Computed values

amorphous In-Ga oxide (In:Ga = 1:5), O atom (bonded to 1 In and 2 Ga at 1.85 to 2.19 Å), defect-free, quenched sample 5
functional: DFT (r2SCAN)
remark: such values missed their lab check; a learned potential made the glass
¹⁷O NMR quadrupolar coupling parameter C_Q: 5.78 MHz
asymmetry parameter of the nuclear quadrupole interaction: 0.56

wurtzite-structure GaN containing 16.7 at.% beryllium and 16.7 at.% germanium relative to total cations, fully relaxed Ga32Be8Ge8N48 supercell, one special quasi-random structure
functional: r2SCAN+rVV10
effective coordination number of Ga: 4.0
average length of bonds to Ga: 1.935 Å
effective coordination number of Be: 3.8
average length of bonds to Be: 1.795 Å
effective coordination number of Ge: 4.0
average length of bonds to Ge: 1.870 Å

rutile TiO2 (space group P42/mnm), Rh_{Ti} defect, charge +2, spin 3/2, about C2 symmetry, nucleus: O with 3 Ti at 1.93 to 1.99 Å, 4.5 Å from the atom with the most spin, mean of 4 alike
functional: r2SCAN on HSE06 geometries
remark: the ground state is unsure; in a test radical the isotropic part was over 25% off the all-electron value
¹⁷O A_iso: -0.62 MHz
anisotropic part b of the ¹⁷O hyperfine interaction (A∥ = a_iso + 2b): -0.79 MHz

antipolar orthorhombic (Pbca) ZrO2 with Er on 6.25% of the cation sites and compensating vacancies on 1.56% of the O sites, clamped to the polar phase's (001) plane at 0% biaxial strain, in its own lowest orientation, one quasi-random Zr30Er2O63 cell
functional: DFT (PBEsol)
remark: not checked against measurements
film energy relative to the polar orthorhombic phase (Pca2_1) film: -5.5 meV per formula unit

SiHI2 on Si-terminated MnP-type RhSi(011) (cell axes b < a < c) pre-covered with 8.2 I/nm², surface cell area 1.58 nm²
functional: r2SCAN+rVV10//rev-vdW-DF2
remark: the same calculation in rev-vdW-DF2 missed its lab check on clean surfaces; the layer rearranges into a higher form than its reference, and a lower one may exist
reaction energy to form it from the gases HI, SiH4 and H2: -0.27 eV

the aqueous cleavage of the Si-N bond of SiF3-NHSiH3 (a cluster model of silicon nitride) by F⁻, 2 further explicit waters, etchant at 1 mol/L, associative path
functional: ωB97M-V/C-PCM//B3LYP-D4
remark: this method missed its lab check
free energy of the Si–N bond-breaking transition state TS4 relative to the isolated reactants at 25 °C: -56.7 kJ/mol
G(product complex) − G(separated reactants) at 25 °C: -71.8 kJ/mol

amorphous InGaZnO_x (In/Ga/Zn molar ratio 1/3/6), hydroxyl's O at interstitial H (charge -1; with two electrons trapped on metals)
functional: LAK ΔSCF on r2SCAN geometries
remark: a learned potential made the glass; without the cell's charged background, about 0.2 eV higher per unit of positive charge; some sites may ionize in a larger cell; some sites include a lasting rearrangement of the glass; most sites are probably less stable than at charge +1
site-averaged O 1s CLS (32 sites, site BE minus mean O BE in the defect-free film): 1.00 eV
minimum ΔE_B(O 1s) over 32 sites, referenced to the mean for O in the defect-free film: 0.04 eV
O 1s core-level binding energy shift relative to the O average in the defect-free film (maximum over 32 sites): 2.24 eV
relative O 1s binding energy (O mean in the defect-free film set to zero), mean across the 7 sites with 1 Ga + 1 Zn coordination: 1.03 eV
relative O 1s binding energy (O mean in the defect-free film set to zero), mean across the 9 sites with 1 Ga + 2 Zn coordination: 1.34 eV
relative O 1s binding energy (O mean in the defect-free film set to zero), mean across the 3 sites with 1 In + 2 Zn coordination: 0.97 eV

hydroxylated α-cristobalite SiO2(101) (single silanols, 4.9 OH/nm²), gain peak (mostly the O-H stretch of OH bonded to Si) in the infrared difference spectrum (after less before, reacting groups only, field normal to the surface, 20 cm-1 line width) of the step Ga-O-H* + HfCl4 → Ga-O-HfCl3* + HCl (earlier: GaMe3 binds at O-H and loses Me as CH4, then H2O replaces the grafted group's Me with OH, releasing CH4 (twice)), cell area 1.6 nm²
functional: r2SCAN+rVV10
remark: not checked against measurements; the product may have lower forms
increase in infrared intensity per cell (equivalent single line of the same height): 14 km/mol

bare Mo(110) surface, band of the symmetric Mo-C stretch of CH2 bonded to C and three Mo (mixed with the skeletal bend at CH2 bonded to C and three Mo; skeletal bend at Mo bonded to C and 10 Mo; one mode per cell) at the reacting site before the step Et* → CH2=CH2* + H* (earlier: Et is adsorbed alone), cell area 1.1 nm²
functional: rev-vdW-DF2
remark: such values missed their lab check in r2SCAN+rVV10
harmonic frequency: 433 cm^-1

Rh (space group Fm-3m), randomly placed F atoms on Rh sites, defect-to-lattice-site ratio 12.0:100
functional: r2SCAN on PBEsol geometries
remark: the lattice partly rebuilt itself on relaxing
g(E_F), electronic density of states per atom at the Fermi level: 1.2 states/(eV atom)

the reaction Si2Cl6* → 2 SiCl3* on Si-terminated TaSi2(10-12) precovered with 11.8 Si per nm², 1.53 nm² cell
functional: harmonic transition-state theory on optB88-vdW//rev-vdW-DF2
remark: the same calculation in rev-vdW-DF2 missed its lab check on clean surfaces' barriers; may be too fast, as any rise to the separated fragments isn't counted
log10 of the forward rate constant in s⁻¹ at 200 °C: -3.3
log10 of the forward rate constant in s⁻¹ at 300 °C: -0.5
log10 of the forward rate constant in s⁻¹ at 400 °C: 1.5
log10 of the reactive sticking coefficient at 300 °C: -10.3

Ga substituting for As near the pseudomorphic In0.5Ga0.5As/InP(001) interface, 3.8 Å deep in In0.5Ga0.5As from interface 1, site coordinated by 2 Ga and 2 In
functional: hybrid DFT (HSE06)
remark: one site in one model
total spin magnetic moment (q = -2): 0.00 μ_B
distance from the Ga atom to its nearest bonded neighbour, Ga, charge state -2: 2.393 Å
intrinsic atomic orbital charge, Ga atom, q = -2: -0.46 e

Si3H8* dissociating into SiH3SiHSiH3* and H* on Ru/Si-terminated RuSi (CsCl type) (110) precovered with 3.1 PF3 per square nanometre, surface cell area 0.97 nm²
functional: optB88-vdW//rev-vdW-DF2
remark: the same calculation in rev-vdW-DF2 missed its lab check on clean surfaces' barriers
transition-state energy relative to the gas-phase reactant: -1.37 eV
transition-state destabilisation relative to the clean surface, both energies referenced to the gas (positive = less stable): 1.51 eV

InAl3As4 (space group P-43m), Ta on In's site, an ordered alloy, with the pure elements as reservoirs
functional: r2SCAN with HSE06 band edges
remark: not checked against measurements
formation energy for E_F in the middle of the band gap: 2.26 eV
preferred defect charge q with the electron chemical potential at mid-gap: 0.00 e

4H-SiC, nearest-neighbor O_{C}–Al_{Si} pair, 4H polytype, charge 0, spin 1/2, on the hexagonal site of C and the quasi-cubic site of Si, about C1 symmetry, nucleus: Si with 4 C at 1.87 to 1.89 Å, 2.9 Å from the atom with the most spin, the 2nd highest in isotropic coupling's size of 3 such
functional: DD-PBE0 on HSE06 geometries
remark: the isotropic part lacks core polarization
Si-29 contact hyperfine constant: -29.1 MHz
²⁹Si anisotropic hyperfine parameter b (with A∥ = a + 2b): -1.81 MHz

bare Cu2O(111), C atom (in C4H10Ga; bonded to 2 H, C and Ga; one of 2 alike) of reacted GaEt3 (split into C4H10Ga (on O) and C2H5CuO (with CuO from the slab, with no bond to the surface)), coverage 0.81 per nm²
functional: r2SCAN ΔSCF on r2SCAN+rVV10 geometries
remark: its lab check passed, but had no case like this; another termination may be more stable; the surface is metastable, as it has a lower form; includes a rearrangement of the slab; other products may be lower
C 1s binding energy (referenced to the vacuum level of the adsorbate-free surface, calibrated to one measured line): 288.82 eV

wurtzite AlN (space group P63mc), Os on Al's site, net spin 2 μB at charge -1 and 3 μB at charge -2
functional: HISS
generalised configuration coordinate offset ΔQ between the -1 and -2 charge states: 8.34 amu^½ Å
largest shift in atomic position between the relaxed -1 and -2 charge states: 0.55 Å

Al3O3N with an amorphous structure, one triplet O2 molecule, at one cell's bottleneck, in a ring of 5 Al and 5 O atoms, centred 1.22 Å from the nearest atom of the undisturbed glass, closest contact O to O 1.98 Å
functional: rev-vdW-DF2 on r2SCAN+rVV10 geometries
remark: not checked against measurements; a learned potential made the glass; bonds of the glass change; the search can miss sites where the gas takes an electron or reacts; for the intact gas, which may also react with the glass; the gas is partly an ion, which semilocal DFT favours; some of the gas's spin passes to the glass; a lower path may be missing
E_a for permeation (highest transition state on the easiest route through the glass vs. the free gas): 5.07 eV
diffusion activation energy E_D (maximum along the most favourable pathway through the glass, measured from the most stable site): 3.86 eV

amorphous ternary oxide containing indium and zinc in a mole ratio of 2 to 1, O atom (bonded to 2 In and 2 Zn; 3.94 Å from the defect) at interstitial H (charge +1; as a hydroxyl; nearest metals In at 2.5 Å, In at 2.6 Å, Zn at 2.7 Å, In at 2.8 Å and Zn at 2.9 Å)
functional: HSE06 on r2SCAN geometries
remark: such values missed their lab check; a learned potential made the glass; the sign means little, as η is near 1
¹⁷O NMR quadrupolar coupling parameter C_Q: -2.04 MHz

F migration toward the interior of NiSi at its Ni/Si-terminated (111) facet, axes b < a < c, the most weakly bound atom of an adsorbed layer of 5.2 F atoms/nm² (4 per cell), with the others left on the surface, from its most stable site on the surface to that up to 2.15 Å deep
functional: r2SCAN+rVV10 + harmonic transition-state theory on rescaled rev-vdW-DF2 geometries and vibrations
remark: not checked against measurements; a whole plane shifted sideways, so it may depend on the slab's size; the saddle leads to a state with another adatom moved
log₁₀(k/s⁻¹) at 200 °C: -35.3
log₁₀(k/s⁻¹) at 300 °C: -27.0
log₁₀(k/s⁻¹) at 400 °C: -21.2

Sc-terminated ScSi(010) with subsurface interstitial H, axes c < a < b, the most weakly bound atom of an adsorbed layer of 10.3 H atoms/nm² (6 per cell), with the others left on the surface, most stable site up to 2.15 Å deep
functional: BEEF-vdW on rescaled rev-vdW-DF2 geometries
remark: the same calculation in rev-vdW-DF2 missed its lab check on pure metals
energy relative to the adsorbed state H*: 0.62 eV

cubic SrTiO3 (Pm-3m) with Ge/(Ge+Ti) = 12.5% (2.1×10²¹ cm⁻³), regularly spaced neutral dopants, constrained to the pristine r2SCAN cell, no SO coupling
functional: HSE06 on r2SCAN geometries
remark: not checked against measurements
folding-corrected conduction band slope dE/dk relative to the undoped band's, at the energy one electron per dopant would fill up to: 0.96
spectral weight of the unfolded conduction band at the level corresponding to one electron per dopant: 88 %
germanium admixture in the conduction band at the level reached if each dopant gave one electron: 0.2 %
replaced-atom character of the undoped conduction band at the energy corresponding to a filling of one electron per dopant: 12 %

monoclinic ZrO2 (space group P21/c), nearest-neighbor N_{O}–La_{Zr} pair, charge +1, spin 1/2, on the O site with 3 Zr at a mean 2.09 Å, about C1 symmetry, nucleus: Zr with 7 O at 2.04 to 2.31 Å, 3.15 Å from the atom with the most spin
functional: DD-PBE0 on HSE06 geometries
C_Q(⁹¹Zr): -37.2 MHz
integrated spin magnetization in the atom's Voronoi volume: 0.011 electrons

surface reaction O2(ad) → 2 O(ad) on Ir(111) with coadsorbed CO (7.8 nm⁻²), surface cell area 1.03 nm²
functional: rev-vdW-DF2
remark: this method missed its lab check on clean surfaces' barriers
forward activation barrier from the adsorbed reactant: 0.15 eV
E_a,rev (from separately adsorbed products): 2.31 eV
transition-state destabilisation relative to the clean surface, both energies referenced to the gas (positive = less stable): 0.30 eV